Compound, Space group, Case, Theory, Remark, Result
zircon (ZrSiO₄), -, Auᵢ defect, DD-RSH-CAM, "a lower state may be missing; the guest may have taken a host atom's site; spin-orbit coupling matters here, and is left out; the carriers may be the host's own; less sure for a partly filled d or f shell; this method missed its lab check", E(1+/1-) - E_VBM 5.50 eV; E_CBM - E(1+/1-) 2.49 eV
"indium zinc oxide (amorphous, 5 In per 1 Zn)", -, "In atom (bonded to 6 O at 2.07 to 2.39 Å) (the higher in coupling of 2 such), melt-quench model no. 3, without defects", HSE06 on r2SCAN geometries, "such values missed their lab check, which had only other elements; a learned potential made the glass; the sign means little, as η is near 1", C_Q (e²qQ/h) of ¹¹⁵In -95 MHz
C on N's site with added H near the interface of Al2O3 on GaN(0001), -, "Ga-face GaN(0001)/Al₂O₃, interface no. 1, 1.5 Å on the GaN side", TASK, one site in one model; shallow levels aren't counted; its depth differs with its charge, energetically favoured charge state with EF at the top of the GaN valence band 1 e; stable charge state at the CBM of GaN 0.00 e
zinc-blende GaAs, -, "Be_Ga–O_As pair, charge -1, spin 1/2, about Cs symmetry, nucleus: Be with 1 O at 1.62 Å and 3 As at 2.32 to 2.47 Å, part of the defect, 3.75 Å from the atom with the most spin", r2SCAN on HSE06 geometries, this charge is never the stable one, isotropic part of the beryllium-9 hyperfine coupling tensor 0.07 MHz; axial component b of the beryllium-9 hyperfine tensor (A∥ = A_iso + 2b) -0.24 MHz; CQ(⁹Be) -0.92 MHz; net unpaired spin inside the atomic Voronoi polyhedron 0.009 electrons
the reaction Al(N(CH3)2)3* + NiCl2* → Al(N(CH3)2)3Cl* + NiCl* on Al-terminated Ni2Al3(10-11), -, -, RPBE//rev-vdW-DF2, this method puts whole depositions too far uphill, "reaction energy E_rxn, non-interacting separate adsorbates 0.57 eV"
beta-Ga2O3, C2/m, "Ti on Ga's site, on the Ga site with 6 O neighbours at a mean 2.00 Å, net spin 0 μB at charge +1 and 1 μB at charge 0", DFT-HSE06, such values missed their lab check, "Franck–Condon energy EFC in final charge state +1, from the ground-state geometry of initial charge state 0 1.06 eV; S (q = +1, from the q = 0 geometry) 18; effective phonon energy at charge +1, +1/0 configuration coordinate 54 meV; Franck–Condon energy EFC in final charge state 0, from the ground-state geometry of initial charge state +1 1.08 eV; S (q = 0, from the q = +1 geometry) 19; effective phonon energy at charge 0, +1/0 configuration coordinate 51 meV"
the aqueous cleavage of the Si-O bond of Si(SiH3)3-OH (a cluster model of silicon) by acid hydrolysis with H3O⁺, -, "3 further explicit waters, etchant at 1 mol/L, associative path", ωB97M-V/SMD//B3LYP-D4, "this method missed its lab check; probably too high, as the hydronium must stay beside the bond", "Gibbs free energy of the reactant complex relative to the separated reactants at 25 °C 30.4 kJ mol⁻¹; Gibbs free energy of the intermediate (adduct) relative to the separated reactants at 25 °C 69.6 kJ mol⁻¹; product-complex free energy at 25 °C, referenced to the free reactants 27.9 kJ mol⁻¹"
"surface Al(CH₃)₂Cl splitting into Al(CH₃)Cl and CH₃, all adsorbed, on Al/Ir-terminated IrAl(110) precovered with 2.9 CH₂CHCH₂ per nm²", -, slab cell with a surface area of 1.02 nm², optB88-vdW//rev-vdW-DF2, "the same calculation in rev-vdW-DF2 missed its lab check on clean surfaces' barriers; no saddle, and the path may rise further", "Ea along the proposed path (from the adsorbed reactant) 0.34 eV; barrier along the proposed path, relative to the gas-phase reactant -1.39 eV"